Calculated properties

PET-MAD-S 1.6 (machine-learned potential) predicts that SnCdCuAgSeS<sub>3</sub> [No. 1] (ε<sub>biax</sub> = -3% in the (010) plane) has a V/N of 23 A^3/atom.